Relaxed structures from a DFT study of these cases:
- a Si dangling bond (backed by three C) with N in place of the Si near the interface of SiO2 on the polar faces of 4H-SiC (model 2)
- a Si dangling bond (backed by three C) near the interface of SiO2 on the polar faces of 4H-SiC (model 2)

They can include metastable forms and reference structures, such as a clean host or a free molecule. Learned potentials proposed many of the starting structures, and made any amorphous part.

A periodic cell (C91H7NO62Si118), relaxed in r2SCAN:
279
Lattice="11.0972 0 0 -0.4268 11.089 0 -0.5752 0.4311 25.8088" pbc="T T T"
C 1.589 0.62 0.673
C 9.682 1.318 0.656
C 3.689 2.867 0.694
C 8.819 4.259 0.725
C 5.821 5.069 0.702
C 2.794 5.799 0.717
C 7.071 10.175 0.679
C 4.122 10.983 0.686
C 6.686 2.062 0.763
C 0.704 3.561 0.802
C -0.185 6.506 0.767
C 7.957 7.253 0.765
C 4.964 7.993 0.751
C 1.961 8.736 0.767
C 10.1 9.474 0.77
Si 3.266 1.134 1.334
Si 0.285 1.823 1.339
Si 8.395 2.542 1.34
Si 5.402 3.31 1.315
Si 7.549 5.523 1.338
Si 4.511 6.287 1.341
Si 3.682 9.227 1.303
Si 0.709 9.988 1.334
Si 8.808 10.696 1.292
Si 6.254 0.353 1.352
Si 2.405 4.072 1.375
Si 10.508 4.779 1.396
Si 1.527 7.022 1.376
Si 9.654 7.754 1.369
Si 6.663 8.459 1.365
C 6.249 0.35 3.239
C 3.267 1.111 3.228
C 0.274 1.828 3.234
C 8.391 2.562 3.234
C 5.4 3.325 3.217
C 7.53 5.522 3.236
C 4.53 6.271 3.237
C 3.686 9.245 3.215
C 0.699 9.984 3.232
C 8.791 10.703 3.205
C 2.408 4.059 3.258
C 10.512 4.789 3.273
C 1.546 7.015 3.259
C 9.66 7.75 3.257
C 6.672 8.482 3.253
Si 1.557 0.608 3.866
Si 9.662 1.333 3.856
Si 6.677 2.083 3.855
Si 3.696 2.832 3.868
Si 0.699 3.555 3.88
Si 8.804 4.288 3.875
Si 5.818 5.042 3.861
Si 2.829 5.783 3.88
Si -0.157 6.521 3.885
Si 7.955 7.251 3.872
Si 4.958 8.001 3.857
Si 1.977 8.75 3.858
Si 10.087 9.481 3.853
Si 7.099 10.209 3.863
Si 4.113 10.96 3.858
C 9.667 1.341 5.744
C 6.671 2.089 5.746
C 4.957 7.996 5.744
C 1.976 8.744 5.746
C 10.091 9.481 5.742
C 7.103 10.219 5.746
C 4.11 10.961 5.746
C 1.555 0.61 5.756
C 3.692 2.826 5.76
C 0.7 3.559 5.767
C 8.805 4.29 5.76
C 5.817 5.036 5.751
C 2.829 5.776 5.762
C -0.151 6.517 5.766
C 7.957 7.248 5.755
Si 10.941 0.112 6.385
Si 7.958 0.863 6.372
Si 4.97 1.594 6.392
Si 1.984 2.333 6.396
Si 10.09 3.063 6.397
Si 7.097 3.81 6.397
Si 4.112 4.552 6.4
Si 1.126 5.285 6.406
Si 9.243 6.013 6.385
Si 6.242 6.76 6.375
Si 3.245 7.504 6.377
Si 0.27 8.246 6.388
Si 8.386 8.982 6.369
Si 5.388 9.724 6.368
Si 2.406 10.464 6.385
C 7.962 0.876 8.256
C 4.972 1.595 8.294
C 1.984 2.334 8.29
C 10.093 3.065 8.298
C 7.098 3.814 8.3
C 4.11 4.554 8.303
C 1.129 5.283 8.307
C 9.256 6.003 8.268
C 6.244 6.757 8.264
C 3.233 7.499 8.259
C 0.269 8.242 8.288
C 8.387 8.982 8.252
C 5.387 9.721 8.254
C 2.404 10.464 8.279
C -0.586 11.2 8.28
Si 7.977 7.236 8.845
Si 7.106 10.239 8.836
Si 1.548 0.608 8.895
Si 9.665 1.344 8.922
Si 6.683 2.089 8.926
Si 3.689 2.827 8.928
Si 0.703 3.558 8.934
Si 8.811 4.293 8.929
Si 5.815 5.045 8.932
Si 2.83 5.787 8.938
Si -0.149 6.515 8.93
Si 4.936 7.983 8.85
Si 1.975 8.74 8.91
Si 10.085 9.473 8.908
Si 4.115 10.952 8.903
C 7.988 7.227 10.695
C 4.926 7.972 10.705
C 7.108 10.246 10.684
C 1.543 0.611 10.766
C 9.67 1.337 10.827
C 6.692 2.083 10.831
C 3.687 2.827 10.822
C 0.703 3.557 10.831
C 8.809 4.293 10.83
C 5.812 5.039 10.841
C -0.147 6.517 10.835
C 1.981 8.75 10.803
C 10.088 9.471 10.806
C 4.115 10.951 10.795
C 2.827 5.797 10.85
Si 6.673 8.482 11.127
Si 6.261 0.34 11.411
Si 3.23 1.087 11.41
Si 7.53 5.552 11.433
Si 9.649 7.742 11.43
Si 3.705 9.213 11.419
Si 0.71 9.999 11.424
Si 8.786 10.691 11.416
Si 0.292 1.821 11.465
Si 8.406 2.564 11.492
Si 5.398 3.296 11.474
Si 2.406 4.066 11.471
Si 10.517 4.783 11.466
Si 4.538 6.285 11.48
Si 1.553 7.053 11.486
C 6.669 8.47 12.854
C 6.247 0.313 13.322
C 3.04 1.028 13.311
C 7.517 5.577 13.336
C 3.751 9.205 13.33
C 0.767 10.205 13.34
C 8.753 10.652 13.32
C 0.441 1.671 13.417
C 8.455 2.546 13.44
C 5.386 3.24 13.395
C 2.414 4.09 13.371
C 10.522 4.758 13.364
C 1.54 7.135 13.41
C 9.645 7.761 13.365
C 4.55 6.296 13.469
N 1.562 0.599 13.762
Si 7.79 7.433 13.871
Si 5.202 8.061 13.892
Si 10.113 9.508 13.895
Si 7.023 9.972 13.853
Si 4.085 10.947 13.864
Si 9.73 1.212 14.033
Si 6.714 1.998 13.999
Si 3.61 2.764 13.956
Si 0.737 3.534 14.029
Si 8.795 4.342 13.991
Si 5.828 5.013 13.972
Si 2.799 5.84 14.047
Si -0.168 6.529 13.972
Si 2.034 8.909 14.033
C 6.678 8.505 15.174
O 10.015 9.427 15.525
O 4.215 10.905 15.491
O 6.767 1.869 15.63
O 3.564 2.699 15.579
O 8.613 4.497 15.631
O 6 5.002 15.606
O -0.06 6.385 15.608
O 9.768 0.897 15.667
O 0.723 3.843 15.667
O 2.5 5.769 15.687
O 2.189 9.249 15.672
Si 1.016 5.349 16.275
H 6.694 8.523 16.258
Si 3.116 10.306 16.518
Si 9.631 10.615 16.528
Si 7.307 4.802 16.555
Si 3.525 2.054 17.047
O 2.83 0.569 17.101
Si 6.559 2.101 17.216
O 7.506 6.077 17.506
O 8.348 10.203 17.456
O -0.223 10.778 17.537
O 5.022 1.887 17.62
O 7.02 3.599 17.574
O 3.968 9.596 17.691
O 0.837 5.474 17.871
O 2.762 3.12 18.002
O 7.465 1.188 18.157
O 5.788 7.77 18.429
Si 4.474 8.606 18.843
Si 7.922 11.094 18.754
O 0.745 1.841 18.878
Si 6.888 6.672 18.87
Si 0.17 0.382 18.987
O 3.292 7.549 19.074
Si 1.927 2.797 19.351
O 9.72 0.486 19.465
Si 0.543 5.418 19.466
O 8.098 7.469 19.56
O 6.307 5.539 19.904
O 10.107 5.786 19.864
O -0.512 8.38 19.933
O 7.068 10.38 19.915
O 1.091 4.007 19.997
O 0.665 10.676 20.059
O 3.759 5.243 20.31
O 1.405 6.463 20.343
Si 9.494 7.233 20.301
O 4.754 9.354 20.258
O 5.326 0.819 20.366
O 2.935 2.125 20.412
Si 2.987 6.658 20.371
Si 5.699 10.567 20.756
Si 5.215 4.857 20.902
Si 0.181 9.443 20.956
Si 4.362 1.871 21.114
O 5.232 3.248 21.076
O 3.487 7.403 21.71
O 1.38 8.857 21.845
O 9.157 7.448 21.88
O 10.115 9.9 21.993
O 6.025 10.617 22.346
O 5.371 5.44 22.413
O 3.994 1.214 22.556
Si 2.697 8.424 22.662
Si 9.33 8.763 22.821
O 3.543 9.728 23.09
O 7.985 9.382 23.424
Si 6.989 10.637 23.644
Si 3.099 11.19 23.623
O 8.143 0.991 23.773
Si 5.502 4.709 23.843
O 1.482 11.065 23.859
O 4.582 3.373 24.034
O 7.016 4.196 23.955
O 2.446 7.636 24.048
O -0.423 1.144 24.085
O 1.891 2.498 24.126
O 2.704 4.938 24.059
O 10.225 8.3 24.088
O 9.358 3.369 24.203
O 0.451 6.023 24.232
O 8.961 6.008 24.208
Si 1.091 1.16 24.622
Si 9.282 1.798 24.599
Si 3.072 3.468 24.655
Si 8.387 4.579 24.691
Si 1.994 6.227 24.69
Si 10.255 6.826 24.749
O 4.147 0.559 25.052
O 5.222 5.773 25.054
O 6.227 10.382 25.051
H 6.105 2.436 25.48
H 0.127 4.014 25.517
H 7.36 7.71 25.477
H 4.426 8.411 25.465
H 1.351 9.153 25.483
H 9.55 9.861 25.487

A periodic cell (C91H7NO62Si118, charge +1, net moment 1 μB), relaxed in r2SCAN:
279
Lattice="11.0972 0 0 -0.4268 11.089 0 -0.5752 0.4311 25.8088" pbc="T T T"
C 1.589 0.62 0.673
C 9.682 1.318 0.657
C 3.689 2.867 0.696
C 8.819 4.26 0.725
C 5.821 5.069 0.703
C 2.794 5.798 0.718
C 7.071 10.175 0.68
C 4.122 10.984 0.687
C 6.687 2.062 0.765
C 0.704 3.561 0.804
C -0.184 6.507 0.768
C 7.957 7.253 0.767
C 4.965 7.993 0.753
C 1.961 8.736 0.769
C 10.1 9.474 0.771
Si 3.266 1.135 1.331
Si 0.285 1.823 1.337
Si 8.396 2.542 1.337
Si 5.402 3.311 1.313
Si 7.55 5.523 1.336
Si 4.511 6.287 1.34
Si 3.683 9.227 1.301
Si 0.709 9.988 1.331
Si 8.809 10.697 1.29
Si 6.255 0.353 1.351
Si 2.405 4.072 1.373
Si 10.508 4.779 1.394
Si 1.527 7.022 1.374
Si 9.654 7.754 1.367
Si 6.664 8.459 1.365
C 6.249 0.35 3.241
C 3.267 1.111 3.23
C 0.274 1.828 3.236
C 8.391 2.562 3.236
C 5.401 3.325 3.219
C 7.53 5.523 3.239
C 4.53 6.271 3.239
C 3.686 9.246 3.216
C 0.7 9.984 3.233
C 8.791 10.703 3.207
C 2.408 4.059 3.26
C 10.512 4.789 3.274
C 1.547 7.015 3.261
C 9.66 7.75 3.259
C 6.672 8.482 3.255
Si 10.087 9.481 3.849
Si 1.557 0.609 3.862
Si 9.662 1.333 3.852
Si 6.678 2.084 3.852
Si 3.696 2.832 3.864
Si 0.698 3.556 3.876
Si 8.804 4.288 3.872
Si 5.818 5.042 3.858
Si 2.829 5.783 3.877
Si -0.157 6.521 3.881
Si 7.955 7.251 3.869
Si 4.959 8.001 3.854
Si 1.977 8.75 3.853
Si 7.099 10.209 3.86
Si 4.113 10.96 3.854
C 9.666 1.342 5.746
C 6.672 2.089 5.748
C 4.957 7.996 5.747
C 1.976 8.743 5.748
C 10.091 9.48 5.744
C 4.111 10.961 5.748
C 1.555 0.61 5.758
C 3.692 2.826 5.762
C 0.699 3.559 5.769
C 8.805 4.29 5.762
C 5.817 5.036 5.754
C 2.829 5.776 5.765
C -0.151 6.517 5.768
C 7.956 7.248 5.758
C 7.103 10.218 5.75
Si 10.94 0.112 6.377
Si 7.958 0.863 6.368
Si 4.971 1.594 6.387
Si 1.984 2.334 6.388
Si 10.089 3.063 6.392
Si 7.097 3.81 6.393
Si 4.113 4.552 6.396
Si 1.126 5.285 6.401
Si 9.243 6.012 6.382
Si 6.242 6.76 6.372
Si 3.245 7.503 6.373
Si 0.27 8.245 6.382
Si 8.386 8.982 6.365
Si 5.388 9.724 6.364
Si 2.407 10.463 6.377
C 7.961 0.876 8.26
C 4.973 1.595 8.297
C 1.984 2.336 8.291
C 10.093 3.065 8.3
C 7.098 3.814 8.303
C 4.11 4.554 8.308
C 1.129 5.283 8.311
C 9.256 6.003 8.271
C 6.244 6.757 8.266
C 3.232 7.499 8.262
C 0.268 8.242 8.291
C 8.386 8.981 8.257
C 5.387 9.721 8.258
C 2.405 10.463 8.279
C -0.587 11.199 8.282
Si 7.977 7.234 8.843
Si 4.937 7.982 8.847
Si 7.106 10.239 8.833
Si 1.548 0.607 8.873
Si 9.664 1.345 8.913
Si 6.684 2.091 8.923
Si 3.691 2.827 8.92
Si 0.701 3.559 8.925
Si 8.81 4.294 8.926
Si 5.816 5.045 8.93
Si 2.829 5.787 8.935
Si -0.151 6.514 8.926
Si 1.974 8.738 8.901
Si 10.084 9.471 8.9
Si 4.116 10.953 8.895
C 7.987 7.226 10.697
C 4.925 7.971 10.706
C 7.106 10.245 10.685
C 1.544 0.611 10.759
C 9.669 1.337 10.833
C 6.693 2.083 10.834
C 3.687 2.826 10.831
C 0.703 3.558 10.837
C 8.808 4.293 10.834
C 5.811 5.038 10.845
C -0.147 6.516 10.839
C 1.98 8.75 10.809
C 10.088 9.47 10.814
C 4.114 10.951 10.803
C 2.826 5.799 10.853
Si 6.673 8.48 11.128
Si 6.265 0.342 11.41
Si 3.234 1.088 11.378
Si 0.288 1.824 11.425
Si 7.529 5.551 11.434
Si 9.646 7.737 11.43
Si 3.708 9.208 11.415
Si 0.708 9.995 11.387
Si 8.779 10.69 11.414
Si 8.404 2.568 11.494
Si 5.403 3.297 11.475
Si 2.407 4.072 11.47
Si 10.511 4.785 11.467
Si 4.539 6.285 11.48
Si 1.55 7.05 11.486
C 6.668 8.467 12.856
C 6.243 0.313 13.322
C 3.011 1.024 13.325
C 7.518 5.575 13.34
C 3.757 9.196 13.327
C 0.772 10.228 13.347
C 8.74 10.65 13.32
C 0.451 1.661 13.427
C 8.457 2.544 13.445
C 5.382 3.236 13.398
C 2.415 4.102 13.369
C 10.522 4.757 13.367
C 1.537 7.144 13.415
C 9.645 7.761 13.369
C 4.55 6.294 13.473
N 1.558 0.606 13.599
Si 7.787 7.429 13.877
Si 5.208 8.051 13.896
Si 10.085 9.507 13.898
Si 7.013 9.965 13.859
Si 4.097 10.924 13.867
Si 9.706 1.2 14.04
Si 6.711 1.996 14.009
Si 3.608 2.792 13.961
Si 0.748 3.56 14.032
Si 8.793 4.342 14.002
Si 5.829 5.013 13.98
Si -0.168 6.531 13.982
Si 2.055 8.901 14.035
Si 2.801 5.85 14.057
C 6.675 8.502 15.18
O 10.031 9.434 15.523
O 4.216 10.903 15.487
O 6.768 1.862 15.634
O 3.555 2.692 15.574
O 8.611 4.495 15.638
O 6 4.994 15.61
O -0.061 6.383 15.613
O 9.781 0.893 15.666
O 0.726 3.843 15.666
O 2.497 5.77 15.691
O 2.184 9.264 15.664
Si 1.015 5.35 16.29
H 6.689 8.518 16.264
Si 3.122 10.306 16.528
Si 9.635 10.61 16.543
Si 7.305 4.8 16.568
O 2.82 0.573 17.072
Si 3.522 2.059 17.054
Si 6.559 2.094 17.225
O 7.5 6.08 17.507
O 8.349 10.198 17.455
O -0.215 10.778 17.539
O 5.019 1.878 17.613
O 7.016 3.593 17.578
O 3.967 9.594 17.692
O 0.834 5.469 17.878
O 2.757 3.125 17.998
O 7.465 1.177 18.154
O 5.792 7.778 18.425
Si 7.922 11.086 18.762
O 0.754 1.838 18.871
Si 6.888 6.678 18.877
Si 4.476 8.604 18.852
Si 0.176 0.38 18.996
O 3.295 7.545 19.073
Si 1.928 2.798 19.358
O 9.723 0.484 19.46
Si 0.539 5.417 19.48
O 8.103 7.474 19.555
O 6.305 5.545 19.904
O 10.104 5.787 19.869
O -0.51 8.381 19.935
O 7.068 10.374 19.919
O 1.088 4.003 20.002
O 0.669 10.674 20.062
O 3.758 5.241 20.309
O 1.406 6.463 20.345
Si 9.494 7.237 20.306
O 4.751 9.358 20.259
O 5.332 0.822 20.365
O 2.944 2.123 20.404
Si 2.989 6.656 20.375
Si 5.699 10.568 20.763
Si 5.216 4.859 20.907
Si 0.183 9.441 20.963
Si 4.369 1.872 21.118
O 5.236 3.249 21.075
O 3.491 7.405 21.71
O 1.381 8.854 21.849
O 9.154 7.453 21.882
O 10.115 9.902 21.994
O 5.37 5.442 22.416
O 6.025 10.618 22.35
O 3.995 1.215 22.556
Si 2.701 8.424 22.666
Si 9.329 8.767 22.825
O 3.546 9.73 23.09
O 7.986 9.385 23.428
Si 6.989 10.639 23.648
Si 3.099 11.19 23.624
O 8.14 0.994 23.777
Si 5.502 4.71 23.845
O 1.483 11.064 23.86
O 4.583 3.373 24.035
O 7.017 4.197 23.956
O -0.424 1.142 24.086
O 1.892 2.497 24.127
O 2.706 4.937 24.06
O 2.453 7.636 24.051
O 10.226 8.303 24.09
O 9.36 3.371 24.205
O 0.453 6.026 24.233
O 8.962 6.011 24.209
Si 1.091 1.159 24.62
Si 9.283 1.799 24.598
Si 3.073 3.467 24.654
Si 8.388 4.58 24.69
Si 1.996 6.227 24.69
Si 10.257 6.828 24.748
O 4.148 0.56 25.053
O 5.221 5.774 25.057
O 6.225 10.382 25.054
H 6.105 2.436 25.481
H 0.127 4.014 25.518
H 7.36 7.71 25.479
H 4.427 8.411 25.467
H 1.352 9.152 25.484
H 9.551 9.861 25.489

A periodic cell (C91H7NO62Si118, charge +2), relaxed in r2SCAN:
279
Lattice="11.0972 0 0 -0.4268 11.089 0 -0.5752 0.4311 25.8088" pbc="T T T"
C 1.591 0.62 0.671
C 9.684 1.321 0.655
C 3.69 2.867 0.694
C 8.82 4.262 0.723
C 5.823 5.069 0.697
C 2.794 5.799 0.715
C 4.964 7.992 0.749
C 7.069 10.173 0.667
C 4.126 10.98 0.675
C 6.69 2.064 0.763
C 0.705 3.563 0.803
C -0.185 6.508 0.766
C 7.957 7.255 0.764
C 1.959 8.735 0.766
C 10.098 9.475 0.769
Si 3.265 1.14 1.328
Si 0.286 1.827 1.335
Si 8.398 2.547 1.336
Si 5.401 3.314 1.311
Si 7.55 5.525 1.335
Si 4.508 6.287 1.337
Si 3.679 9.226 1.298
Si 0.708 9.991 1.329
Si 8.809 10.704 1.287
Si 6.254 0.361 1.352
Si 2.405 4.074 1.371
Si 10.508 4.782 1.392
Si 1.526 7.021 1.371
Si 9.654 7.755 1.365
Si 6.66 8.46 1.362
C 6.25 0.352 3.239
C 3.268 1.11 3.227
C 0.274 1.828 3.235
C 8.392 2.564 3.235
C 5.401 3.325 3.218
C 7.53 5.524 3.238
C 4.53 6.271 3.237
C 3.685 9.245 3.213
C 0.699 9.984 3.232
C 8.79 10.705 3.204
C 2.409 4.059 3.258
C 10.512 4.79 3.273
C 1.546 7.014 3.259
C 9.66 7.75 3.257
C 6.671 8.484 3.253
Si 10.087 9.48 3.846
Si 1.557 0.607 3.859
Si 9.663 1.333 3.851
Si 6.68 2.085 3.852
Si 3.697 2.832 3.862
Si 0.699 3.556 3.874
Si 8.805 4.289 3.871
Si 5.82 5.042 3.858
Si 2.829 5.782 3.875
Si -0.157 6.52 3.88
Si 7.955 7.25 3.868
Si 4.959 8 3.853
Si 1.977 8.748 3.851
Si 7.1 10.207 3.859
Si 4.114 10.957 3.853
C 9.666 1.342 5.746
C 6.672 2.09 5.748
C 4.957 7.997 5.747
C 1.975 8.743 5.747
C 10.09 9.481 5.743
C 4.112 10.962 5.747
C 1.556 0.611 5.759
C 3.693 2.826 5.762
C 0.699 3.56 5.769
C 8.805 4.291 5.762
C 5.817 5.037 5.754
C 2.83 5.776 5.765
C -0.151 6.517 5.768
C 7.956 7.249 5.758
C 7.103 10.22 5.75
Si 10.939 0.112 6.372
Si 7.958 0.864 6.367
Si 4.972 1.595 6.385
Si 1.984 2.336 6.383
Si 10.088 3.065 6.39
Si 7.098 3.811 6.394
Si 4.113 4.552 6.396
Si 1.126 5.286 6.4
Si 9.243 6.013 6.381
Si 6.243 6.76 6.372
Si 3.245 7.503 6.371
Si 0.269 8.245 6.38
Si 8.386 8.981 6.364
Si 5.388 9.723 6.363
Si 2.408 10.462 6.372
C 7.961 0.877 8.261
C 4.974 1.596 8.298
C 1.985 2.337 8.293
C 10.093 3.066 8.301
C 7.098 3.815 8.303
C 4.11 4.554 8.31
C 1.129 5.284 8.312
C 9.255 6.004 8.271
C 6.243 6.758 8.266
C 3.233 7.499 8.262
C 0.268 8.243 8.29
C 8.386 8.982 8.258
C 5.387 9.722 8.259
C 2.407 10.462 8.28
C -0.588 11.2 8.284
Si 7.976 7.234 8.844
Si 4.938 7.981 8.847
Si 7.106 10.24 8.834
Si 1.55 0.608 8.856
Si 9.662 1.347 8.909
Si 6.685 2.093 8.924
Si 3.693 2.828 8.916
Si 0.7 3.561 8.92
Si 8.809 4.296 8.927
Si 5.817 5.046 8.931
Si 2.829 5.788 8.936
Si -0.152 6.514 8.927
Si 1.974 8.736 8.896
Si 10.084 9.47 8.895
Si 4.118 10.954 8.89
C 7.986 7.227 10.697
C 4.925 7.971 10.706
C 7.105 10.246 10.685
C 1.544 0.612 10.758
C 9.668 1.337 10.835
C 6.694 2.084 10.835
C 3.687 2.827 10.836
C 0.703 3.56 10.84
C 8.807 4.294 10.834
C 5.811 5.039 10.847
C -0.148 6.517 10.839
C 1.98 8.752 10.811
C 10.086 9.471 10.818
C 4.114 10.952 10.806
C 2.826 5.802 10.853
Si 6.673 8.48 11.13
Si 6.268 0.345 11.412
Si 3.237 1.09 11.355
Si 0.285 1.827 11.402
Si 7.528 5.553 11.437
Si 9.644 7.734 11.433
Si 3.711 9.205 11.415
Si 0.706 9.993 11.364
Si 8.774 10.69 11.416
Si 8.402 2.573 11.497
Si 5.406 3.3 11.479
Si 2.407 4.078 11.471
Si 10.507 4.788 11.47
Si 4.54 6.285 11.484
Si 1.548 7.048 11.489
C 6.668 8.466 12.857
C 6.241 0.315 13.321
C 2.978 1.02 13.338
C 7.518 5.575 13.342
C 3.76 9.192 13.323
C 8.733 10.651 13.318
C 0.467 1.646 13.442
C 8.457 2.545 13.446
C 5.38 3.236 13.399
C 2.415 4.112 13.367
C 10.521 4.759 13.367
C 1.535 7.15 13.416
C 9.645 7.763 13.369
C 0.777 10.261 13.358
C 4.55 6.295 13.477
N 1.557 0.609 13.574
Si 7.786 7.429 13.881
Si 5.211 8.048 13.9
Si 10.073 9.511 13.897
Si 7.008 9.963 13.863
Si 4.101 10.914 13.865
Si 9.696 1.196 14.042
Si 6.709 1.996 14.015
Si 3.604 2.807 13.963
Si 0.753 3.573 14.034
Si 8.793 4.344 14.009
Si 5.83 5.014 13.987
Si -0.169 6.534 13.988
Si 2.064 8.9 14.034
Si 2.802 5.858 14.063
C 6.674 8.503 15.184
O 10.045 9.442 15.519
O 4.204 10.912 15.482
O 6.767 1.86 15.636
O 3.542 2.681 15.569
O 8.613 4.495 15.641
O 6.002 4.988 15.613
O -0.061 6.384 15.616
O 9.786 0.895 15.663
O 0.727 3.844 15.664
O 2.495 5.771 15.693
O 2.176 9.272 15.656
Si 1.013 5.351 16.299
H 6.687 8.52 16.268
Si 3.116 10.309 16.532
Si 9.642 10.614 16.547
Si 7.308 4.8 16.576
O 2.816 0.575 17.073
Si 3.516 2.062 17.059
Si 6.559 2.093 17.23
O 8.353 10.197 17.449
O 7.501 6.082 17.507
O -0.209 10.787 17.538
O 5.015 1.884 17.608
O 7.023 3.588 17.581
O 3.965 9.587 17.681
O 0.828 5.466 17.884
O 2.75 3.129 17.997
O 7.458 1.165 18.151
O 5.799 7.787 18.418
Si 4.477 8.601 18.849
Si 7.923 11.08 18.761
O 0.749 1.846 18.877
Si 6.889 6.683 18.878
Si 0.177 0.386 19
O 3.303 7.537 19.067
Si 1.926 2.803 19.363
O 9.722 0.48 19.457
Si 0.537 5.42 19.489
O 8.103 7.477 19.557
O 6.299 5.549 19.9
O 10.103 5.79 19.878
O -0.511 8.385 19.938
O 7.069 10.366 19.916
O 1.091 4.009 20.012
O 0.672 10.678 20.061
O 3.755 5.236 20.314
O 1.407 6.471 20.343
Si 9.493 7.241 20.311
O 4.745 9.362 20.253
O 5.338 0.824 20.364
O 2.949 2.122 20.4
Si 2.991 6.655 20.373
Si 5.7 10.566 20.758
Si 5.215 4.86 20.904
Si 0.186 9.445 20.963
Si 4.373 1.874 21.115
O 5.24 3.251 21.076
O 3.494 7.405 21.707
O 1.386 8.86 21.848
O 9.151 7.462 21.887
O 10.121 9.91 21.997
O 6.027 10.613 22.347
O 5.373 5.444 22.415
O 3.998 1.216 22.556
Si 2.704 8.424 22.661
Si 9.334 8.775 22.827
O 3.553 9.727 23.092
O 7.997 9.397 23.445
Si 6.991 10.645 23.641
Si 3.104 11.188 23.617
O 8.133 1.003 23.78
Si 5.505 4.709 23.84
O 1.49 11.063 23.866
O 4.586 3.372 24.038
O 7.018 4.193 23.959
O 2.452 7.638 24.049
O -0.424 1.139 24.086
O 1.892 2.498 24.127
O 2.71 4.94 24.058
O 10.232 8.307 24.092
O 9.367 3.376 24.206
O 0.452 6.021 24.233
O 8.959 6.016 24.209
Si 1.092 1.16 24.615
Si 9.284 1.804 24.591
Si 3.074 3.47 24.648
Si 8.39 4.583 24.684
Si 1.995 6.229 24.683
Si 10.257 6.83 24.742
O 4.156 0.555 25.053
O 5.227 5.773 25.056
O 6.222 10.388 25.053
H 6.106 2.439 25.479
H 0.127 4.015 25.516
H 7.361 7.71 25.476
H 4.426 8.408 25.463
H 1.349 9.151 25.48
H 9.551 9.86 25.486
